First-principles data

r²SCAN run on Ga1 In2 O8 Sc1 Zn2 (space group Pm) (remark: doubtful: it includes the strain energy of another functional's geometry) finished: energy of mixing ΔE_mix (reference states: InGaZnO₄ and InScZnO₄, both in space group R3m) = 0.757 meV per atom